DFT results

Sc4InBiO in P21/m, Mo substituting for Sc (site 1 of 3), 1 in 16 by HSE06 -> density of electronic states g(E) within roughly 0.4 eV on either side of the Fermi level 0.433 states/eV per atom, near-E<sub>F</sub> spin polarization 21.92 %, total magnetic moment per cell 2.408 μB, maximum local spin moment 2.581 μB
Ba2LaHfO6 in C2/m, Sc substituting for Hf, 1 in 4 by HSE06 -> density of electronic states g(E) within roughly 0.4 eV on either side of the Fermi level 0.743 states/eV per atom
InSn<sub>2</sub>Se<sub>4</sub> in I-42d, neutral In monovacancy (V<sub>In</sub>), 28-atom simulation cell by vdW-DF2 -> density of electronic states g(E) within roughly 0.4 eV on either side of the Fermi level 0.378 states/eV per atom
manganese aluminum in P4/mmm by WC -> density of electronic states g(E) within roughly 0.4 eV on either side of the Fermi level 0.593 states/eV per atom, near-E<sub>F</sub> spin polarization -38.78 %, maximum local spin moment 2.270 μB; vs experiment: MnAl (τ, P4/mmm): ordered moment 1.94 μB (for Mn)
MgZr<sub>3</sub> in Pmmn by LDA -> density of electronic states g(E) within roughly 0.4 eV on either side of the Fermi level 1.114 states/eV per atom
V<sub>3</sub>B<sub>2</sub> in P4/mbm, Ir replacing vanadium (Ir<sub>V</sub>) (12-fold site), substituted fraction x = 1/18 by PBEsol -> density of electronic states g(E) within roughly 0.4 eV on either side of the Fermi level 0.431 states/eV per atom
C11b Ti<sub>2</sub>Pd, Rh replacing Ti (Rh<sub>Ti</sub>), substituted fraction x = 1/18 by PBEsol -> density of electronic states g(E) within roughly 0.4 eV on either side of the Fermi level 0.872 states/eV per atom
Y<sub>3</sub>Pd<sub>4</sub>Ga<sub>4</sub> in Immm by PBEsol -> density of electronic states g(E) within roughly 0.4 eV on either side of the Fermi level 0.558 states/eV per atom
D022 NbPd3 in I4/mmm, Au substituting for Pd (site 1 of 2), 1 in 27 by r2SCAN+D3(BJ)-ATM -> density of electronic states g(E) within roughly 0.4 eV on either side of the Fermi level 0.478 states/eV per atom
PdAl2 in Fm-3m by TM -> density of electronic states g(E) within roughly 0.4 eV on either side of the Fermi level 0.402 states/eV per atom
Sr<sub>3</sub>Zn<sub>2</sub>Sn<sub>4</sub> in C2/m by r²SCAN -> density of electronic states g(E) within roughly 0.4 eV on either side of the Fermi level 0.234 states/eV per atom
Ba<sub>4</sub>AgZn in P4/mmm, Pd replacing Ag (Pd<sub>Ag</sub>), 25% Pd-doped by r²SCAN -> density of electronic states g(E) within roughly 0.4 eV on either side of the Fermi level 0.968 states/eV per atom
TiFe<sub>2</sub>Ir in F-43m, neutral Fe monovacancy (V<sub>Fe</sub>) (next to 4 Fe and 4 Ti), 32-atom simulation cell by PBEsol -> density of electronic states g(E) within roughly 0.4 eV on either side of the Fermi level 0.608 states/eV per atom, near-E<sub>F</sub> spin polarization -19.55 %, total magnetic moment per cell 36.69 μB, maximum local spin moment 2.865 μB
ScRh<sub>3</sub>Si<sub>7</sub> in R-3c by r2SCAN+SOC -> density of electronic states g(E) within roughly 0.4 eV on either side of the Fermi level 0.192 states/eV per atom
BaIrO3 in C2/c, La substituting for Ba (10-fold site), 1 in 6 by r2SCAN+rVV10 -> density of electronic states g(E) within roughly 0.4 eV on either side of the Fermi level 0.555 states/eV per atom
Cr<sub>4</sub>AgZnSe<sub>8</sub> in I-4m2, Br replacing Se (Br<sub>Se</sub>) (next to 1 Ag and 3 Cr), substituted fraction x = 1/16 by r2SCAN+rVV10 -> density of electronic states g(E) within roughly 0.4 eV on either side of the Fermi level 0.239 states/eV per atom, near-E<sub>F</sub> spin polarization 53.93 %, total magnetic moment per cell 23.12 μB, maximum local spin moment 3.054 μB
Mg<sub>3</sub>Pt<sub>12</sub>Ge in P4/mmm, neutral Mg-on-Pt antisite defect (Mg<sub>Pt</sub>) (site 3 of 5), 32-atom simulation cell by HISS -> density of electronic states g(E) within roughly 0.4 eV on either side of the Fermi level 0.474 states/eV per atom
ScHf<sub>3</sub>Al<sub>8</sub> in P3m1 by TM -> density of electronic states g(E) within roughly 0.4 eV on either side of the Fermi level 0.411 states/eV per atom
TaSn3S8 in P-3m1, As substituting for S (site 4 of 4), 1 in 24 by r²SCAN -> density of electronic states g(E) within roughly 0.4 eV on either side of the Fermi level 0.268 states/eV per atom
Ru<sub>5</sub>Si<sub>3</sub> in Pbam, Bi replacing Ru (Bi<sub>Ru</sub>) (next to 8 Ru and 6 Si), substituted fraction x = 1/20 by PBEsol -> density of electronic states g(E) within roughly 0.4 eV on either side of the Fermi level 0.619 states/eV per atom
6H-BaFeO<sub>3</sub> in P6<sub>3</sub>/mmc, Ir replacing Fe (Ir<sub>Fe</sub>) (site 1 of 2), substituted fraction x = 1/6 by optB88-vdW+U -> density of electronic states g(E) within roughly 0.4 eV on either side of the Fermi level 0.322 states/eV per atom, near-E<sub>F</sub> spin polarization 25.66 %, total magnetic moment per cell 20.93 μB, maximum local spin moment 4.264 μB
HfZrNbN<sub>3</sub> in P-6m2, W replacing Hf (W<sub>Hf</sub>), substituted fraction x = 1/8 by MS-B86bl -> density of electronic states g(E) within roughly 0.4 eV on either side of the Fermi level 0.277 states/eV per atom
Hf4RhCu in P4/mmm, neutral Rh-on-Hf antisite (next to 9 Hf and 4 Rh), 24-atom cell by r²SCAN -> density of electronic states g(E) within roughly 0.4 eV on either side of the Fermi level 0.701 states/eV per atom
RhPt3 in Pm-3m by HSE06 -> density of electronic states g(E) within roughly 0.4 eV on either side of the Fermi level 1.200 states/eV per atom
Ga<sub>2</sub>Al in P4/mmm, Cd replacing Ga (Cd<sub>Ga</sub>), substituted fraction x = 1/36 by r²SCAN -> density of electronic states g(E) within roughly 0.4 eV on either side of the Fermi level 0.358 states/eV per atom
MgHf4InC2 in P-6m2, Hg substituting for In, 1 in 4 by r2SCAN+SOC -> density of electronic states g(E) within roughly 0.4 eV on either side of the Fermi level 0.457 states/eV per atom
CoNiInSb in Pmma by HSE06 -> density of electronic states g(E) within roughly 0.4 eV on either side of the Fermi level 0.343 states/eV per atom, near-E<sub>F</sub> spin polarization -0.20 %, maximum local spin moment 1.610 μB
Ti<sub>10</sub>PdSb<sub>5</sub> in C2 by OFR2 -> density of electronic states g(E) within roughly 0.4 eV on either side of the Fermi level 0.932 states/eV per atom
TaWCr<sub>4</sub> in F-43m by SCAN+rVV10 -> density of electronic states g(E) within roughly 0.4 eV on either side of the Fermi level 1.129 states/eV per atom
Sc<sub>3</sub>Se in Pnma by AM05 -> density of electronic states g(E) within roughly 0.4 eV on either side of the Fermi level 1.101 states/eV per atom
AuSn3Te4 in R3m by AM05 -> density of electronic states g(E) within roughly 0.4 eV on either side of the Fermi level 0.390 states/eV per atom
Sn<sub>3</sub>Ge<sub>4</sub> in P-1 by PBEsol -> density of electronic states g(E) within roughly 0.4 eV on either side of the Fermi level 0.088 states/eV per atom